Formula & System & Functional & Remark & Vertical optical emission energy, defect to valence band, charge -2 before capture [eV] \\
\hline
monoclinic HfO$_{2}$ & vanadium dopant on a Hf site, total magnetic moment 2 μB for q = -1 and 3 μB for q = -2 & r²SCAN & the host also self-traps holes; such energies were too low in their lab check & 2.94 \\